Simulation summary

[r2SCAN] Al3Nb (space group I4/mmm), interstitial O, D022 structure (remark: not checked against measurements): formation energy relative to that of O's most stable site (extreme Al-rich limit, where a native defect costs no energy) = 1.95 eV, formation energy relative to that of O's most stable site (extreme Nb-rich limit, where a native defect costs no energy) = 0.00 eV, formation energy relative to that of O's most stable site (chemical potentials midway between their two extremes) = 0.31 eV
[DD-r²SCAN + one-dimensional multiphonon theory with HSE06 coupling] α-quartz silicon dioxide (space group #154), B-for-Si substitution complexed with a H interstitial, M_tot = 1 μ_B at q = +1, M_tot = 0 μ_B at q = 0 (remark: one vibration describes it poorly; the carrier changes its orbital on the way; from an extrapolated curve; near or past the s-wave limit, so it only shows fast capture; such values missed their lab check badly, and real capture can be far faster): direct multiphonon capture cross-section at 300 K (hole capture at charge 0) = 3.1e-14 cm²
[r²SCAN+rVV10] Ru (0001), bare, HfCl4 adsorbed on a full inhibitor layer of hexafluoroacetylacetone (enol) (bound by Hhfac → C5HO2F6* + ½ H2; 2.5 per nm²), in-plane cell area 1.57 nm² (remark: not checked against measurements): molecular adsorption energy (negative if bound) = -0.42 eV
[r²SCAN+rVV10] bare Mo(110), reaction C4H7O* + H2O → butanal + OH* at a full inhibitor layer of butanal (bound by butanal → C4H7O* + ½ H2; 5.9 per nm²), 1.54 nm² cell (remark: this method missed its lab check on layers' densities and losses; a higher saddle may lie on the way; the reference surface relaxed to a lower form): activation barrier (from the adsorbed state) = 0.62 eV, transition-state energy (relative to the separated reactants) = 0.41 eV
[HSE06 on r²SCAN geometries] amorphous InGaZnO4, O atom (bonded to 1 In, 2 Ga and 1 Zn at 1.83 to 2.15 Å), defect-free, quenched sample 2 (remark: such values missed their lab check; a learned potential made the glass): quadrupole coupling C_Q of ¹⁷O = -2.85 MHz
[PBE0-D3(BJ)//ωB97X-D3(BJ)] ionizing collision of an electron with a free GeCl4(NH3) molecule producing GeCl3(NH3) + Cl⁺ + 2e (remark: not checked against measurements): thermochemical threshold energy at 0 K = 16.27 eV
[ωB97M-V//r²SCAN+rVV10] 2×1 reconstruction of Si(100) with one NH2 and one H coadsorbed on each dimer and NH2 at the same end of every dimer in a row, reaction Si-H* + SiMe3(NMe2) → Si-NMe2* + SiHMe3 (SiMe3(NMe2) = (dimethylamino)trimethylsilane), in-plane cell area 1.18 nm² (remark: r2SCAN+rVV10 missed its lab check on barriers; a higher saddle may lie on the way; an unconfirmed saddle): activation barrier (from the adsorbed state) = 1.50 eV, transition-state energy (relative to the separated reactants) = 0.88 eV
[transition-state theory on ωB97M-V//r²SCAN+rVV10] 4H-SiC(0001), with one H on each top Si atom, reaction Si-H* + HfCl4 → Si-Cl* + HfHCl3, 0.98 nm² cell, gas at 10 Pa (remark: r2SCAN+rVV10 missed its lab check on sticking probabilities; on the hexagonally stacked one of this polytype's two terraces; other bonds change too): log10 of the net rate per site in s⁻¹, ignoring competing reactions (150 °C) = -15.5, log10 of the net rate per site in s⁻¹, ignoring competing reactions (250 °C) = -12.6, log10 of the net rate per site in s⁻¹, ignoring competing reactions (350 °C) = -10.7, log10 of the net rate per site in s⁻¹, ignoring competing reactions (450 °C) = -9.2
[transition-state theory on rev-vdW-DF2//r²SCAN+rVV10] bare TiN(100), reaction Ru(chd)(CO)3 → Ru(chd)(CO)2* + CO* (Ru(chd)(CO)3 = tricarbonyl(1,3-cyclohexadiene)ruthenium), 1.16 nm² cell, gas at 10 Pa (remark: this method missed its lab check on sticking probabilities; the product can fall back, so it assumes a further step that takes 1 s): log10 of the net rate per site in s⁻¹, ignoring competing reactions (150 °C) = -3.1, log10 of the net rate per site in s⁻¹, ignoring competing reactions (250 °C) = -5.4, log10 of the net rate per site in s⁻¹, ignoring competing reactions (350 °C) = -7.0, log10 of the net rate per site in s⁻¹, ignoring competing reactions (450 °C) = -8.1
[r²SCAN-D4//ωB97X-D3(BJ)] dissociative electron ionisation of isolated IrH(CO)4 (products: IrH(CO)3, CO⁺, 2 e⁻) (remark: not checked against measurements): thermochemical threshold energy at 0 K = 15.25 eV